Task: estimate the HSE06 result for interstitial H complexed with an O monovacancy in monoclinic ZrO2 [P21/c, no. 14].
Answer: (−1/−2) charge transition level above the VBM 5.07 eV and (−1/−2) charge transition level below the CBM 0.14 eV

Task: estimate the r²SCAN result for a vacancy of In next to a vacancy of O in InGaZnO4 [P2/m] (an ordered alloy) (remark: the host may rearrange around v_In–v_O(+2); a lower state of v_In–v_O(+2) may be missing).
Answer: (+2/0) charge transition level above the VBM -0.28 eV

Task: estimate the HSE06 result for the N self-interstitial in Ba3 N8 O6 P6 [P-3, no. 147] (remark: further charges may be stable).
Answer: (+3/+2) charge transition level above the VBM 0.42 eV, (+3/+2) charge transition level below the CBM 5.60 eV, (+2/+1) charge transition level above the VBM 1.15 eV, (+2/+1) charge transition level below the CBM 4.88 eV, (+1/−1) charge transition level above the VBM 1.77 eV and (+1/−1) charge transition level below the CBM 4.25 eV

Task: estimate the DD-RSH-CAM result for Pt vacancy in BaSm2PtO5 [P4/mbm] (remark: 4f levels left out).
Answer: (0/−2) charge transition level above the VBM 1.25 eV and (0/−2) charge transition level below the CBM 3.60 eV

Task: estimate the HSE06 result for F on O's site next to N on O's site in cubic Y2O3 [Ia-3].
Answer: (+3/+1) charge transition level above the VBM 1.49 eV, (+3/+1) charge transition level below the CBM 4.16 eV, (+1/0) charge transition level above the VBM 2.12 eV, (+1/0) charge transition level below the CBM 3.54 eV, (0/−2) charge transition level above the VBM 5.36 eV and (0/−2) charge transition level below the CBM 0.30 eV

Task: estimate the r2SCAN+rVV10 with HSE06 band edges result for a vanadium-for-Mg substitution in Al1 Mg1 Se4 Y1 [Imma, no. 74] (remark: further charges may be stable).
Answer: (+2/+1) charge transition level above the VBM 0.07 eV, (+2/+1) charge transition level below the CBM 1.32 eV, (+1/0) charge transition level above the VBM 0.80 eV and (+1/0) charge transition level below the CBM 0.59 eV

Task: estimate the r2SCAN+rVV10 with HSE06 band edges result for a Te monovacancy in cinnabar HgTe (remark: further charges may be stable).
Answer: (+2/0) charge transition level above the VBM 0.18 eV, (+2/0) charge transition level below the CBM 0.77 eV, (0/−2) charge transition level above the VBM 0.72 eV and (0/−2) charge transition level below the CBM 0.24 eV

Task: estimate the r2SCAN with HSE06 band edges result for a S-for-O substitution in B-Ta2O5 [C2/c, no. 15] (Wyckoff site 8f, x = 0.11, y = 0.45, z = 0.97) (remark: further charges may be stable).
Answer: (+4/0) charge transition level above the VBM 2.44 eV and (+4/0) charge transition level below the CBM 2.26 eV

Task: estimate the r2SCAN with HSE06 band edges result for a Ti monovacancy in O15 Pb5 Ti1 Zr4 [Cm, no. 8] (remark: further charges may be stable).
Answer: (+1/0) charge transition level above the VBM 0.62 eV, (+1/0) charge transition level below the CBM 3.38 eV, (0/−4) charge transition level above the VBM 1.00 eV and (0/−4) charge transition level below the CBM 2.99 eV

Q: What does HSE06 give for a Se monovacancy in Cd2 Hg2 Se5 Zn1 [I-4m2, no. 119] (direct coordinates 0 0.5 0.25, Wyckoff symbol 2c) (remark: further charges may be stable)?
A: The (+2/0) charge transition level above the VBM is 0.71 eV and the (+2/0) charge transition level below the CBM is 0.08 eV.

Q: What does r2SCAN with HSE06 band edges give for a F-for-O substitution in Cr1 O4 Sr1 [I41/a, no. 88] (remark: further charges may be stable)?
A: The (+1/0) charge transition level above the VBM is 2.37 eV and the (+1/0) charge transition level below the CBM is 1.48 eV.

Q: What does DD-RSH-CAM give for a Se-for-Sb substitution in half-Heusler ZrRhSb (remark: further charges may be stable)?
A: The (+1/0) charge transition level above the VBM is 1.33 eV and the (+1/0) charge transition level below the CBM is 0.05 eV.

Task: estimate the r2SCAN+rVV10 with HSE06 band edges result for Se on As's site in Ca3AsCl3 [Pm-3m].
Answer: (+1/0) charge transition level above the VBM 2.63 eV and (+1/0) charge transition level below the CBM 0.10 eV

Task: estimate the r2SCAN with HSE06 band edges result for a substitutional Al atom in diamond cubic Si.
Answer: (0/−1) charge transition level above the VBM 0.14 eV and (0/−1) charge transition level below the CBM 1.00 eV
In experiments on Si (Fd-3m), the defect level above the valence band is 0.069 eV (for Al, acceptor, substitutional) and the defect level above the valence band is 0.072 eV (for Al, acceptor).

Task: estimate the r2SCAN with HSE06 band edges result for a Si-for-P substitution in Ca1 P1 [P-62m, no. 189] (on the 2e position, fractional coordinates 0, 0, 0.3).
Answer: (+1/0) charge transition level above the VBM 0.17 eV, (+1/0) charge transition level below the CBM 0.83 eV, (0/−1) charge transition level above the VBM 0.58 eV and (0/−1) charge transition level below the CBM 0.43 eV

Q: What does r2SCAN with HSE06 band edges give for a Ba-on-Sc antisite in B4 Ba2 O11 Sc2 [C2/c, no. 15] (Wyckoff position 4a (0, 0, 0)) (remark: further charges may be stable)?
A: The (0/−1) charge transition level above the VBM is 1.20 eV and the (0/−1) charge transition level below the CBM is 4.11 eV.